Task: estimate the LDA result for tetragonal Sr3Y2Ag2O5Se2 (I4/mmm).
Answer: electron effective mass 0.23 m_e

Task: estimate the LDA result for rhombohedral B4PAsSb2 (R3m).
Answer: lowest optical phonon at the zone centre (negative if imaginary) 82.49 cm⁻¹

Measurements on CoSb3 (skutterudite, Im-3) at ambient pressure find a thermal conductivity of 5 W/(m K) (300 K).
Task: estimate the PET-MAD-S 1.6 (machine-learned potential) result for cobalt triantimonide skutterudite (at 1.5 GPa).
Answer: mean lattice thermal conductivity at 300 K 12.44 W/(m K) and mean lattice thermal conductivity at 300 K with a single isotope of each element 12.56 W/(m K)

Task: estimate the PBEsol result for monoclinic Na2LiFe3O6 (C2/m).
Answer: magnetic moment 0.4 μB/atom

Measurements on unstrained SiO2 (quartz) find a refractive index of 1.544 (white light). Measurements on unstrained SiO2 (α-quartz, P3121) find an exciton binding energy of 0.6 eV (single crystal, approximate, absorption edge minus first exciton peak).
Q: What does HSE06+BSE give for orthorhombic tridymite (silicon dioxide) (C2221) (-1% uniaxial strain along [001])?
A: The binding energy of the lowest direct exciton is 1.319 eV and the refractive index at 589 nm with excitons is 1.531.

Task: estimate the PBEsol result for orthorhombic TaZrMo2P4 (Amm2).
Answer: density of states within about 0.2 eV of the Fermi level 0.313 states/eV per atom, shear modulus (Hill average) 122.4 GPa, Young's modulus (Hill average) 305.2 GPa, Poisson's ratio (Hill average) 0.247, longitudinal speed of sound in a polycrystal 6.772 km/s and transverse speed of sound in a polycrystal 3.925 km/s

Q: What does PBEsol give for cubic calcium scandate (CaSc2O4) (Fd-3m)?
A: The electron effective mass is 0.84 m_e.

Task: estimate the r2SCAN result for orthorhombic MgZn4SeTe4 (Imm2) (+1.2% uniaxial strain along [001]).
Answer: volume 28 Å³/atom

Task: estimate the rVV10 result for monoclinic PdGeS4 (P2/m).
Answer: volume 20 Å³/atom

Task: estimate the r2SCAN result for CsCdBiCl6 (P312).
Answer: calculated band gap 4.5 eV

Q: What does optB88-vdW give for monoclinic Cd2Sn2As2PSb (C2)?
A: The volume is 30 Å³/atom.

Q: What does MACE-MPA-0 (machine-learned potential) give for V6PtIn (Pm-3)?
A: The shear modulus (Hill average) is 60.03 GPa, the Young's modulus (Hill average) is 160.1 GPa, the elastic constant C11 is 251.0 GPa, the elastic constant C12 is 114.8 GPa, the elastic constant C44 is 55.17 GPa and the Poisson's ratio (Hill average) is 0.333.

Task: estimate the r2SCAN+rVV10 result for orthorhombic Hf3TeSe (Cmcm) (remark: doubtful: it includes the strain energy of another functional's geometry).
Answer: energy of mixing from Hf3Te2 and Hf3Se2 in the I4/mmm structure 10.34 meV/atom

Q: What does HISS give for Mo2Si3C5 (R3m) (+2% biaxial strain in the (0001) plane, other dimensions held)?
A: The calculated band gap is 0.0 eV.

Q: What does TM give for tetragonal LiNaAlGaS4 (I-4)?
A: The formation energy is -1.2 eV/atom.

Q: What does PBEsol give for CaSnSe2 (R-3m) (remark: doubtful)?
A: The static dielectric constant is 34.